crystal & case & theory & remark & mean electrostatic potential at layer 2's atoms minus layer 1's (from the bottom) [mV] & mean electrostatic potential at layer 3's atoms minus layer 2's (from the bottom) [mV] & mean electrostatic potential at layer 4's atoms minus layer 3's (from the bottom) [mV] & mean electrostatic potential at layer 5's atoms minus layer 4's (from the bottom) [mV] & mean electrostatic potential at layer 6's atoms minus layer 5's (from the bottom) [mV] \\
\hline
a 6-layer stack of WSe2 in AbA BcB CaC BcB AbA BcB stacking & sites lettered from the bottom, anions in capitals & DFT-LDA & not checked against measurements & -52.4 & -63.1 & 62.5 & 63.9 & -76.4 \\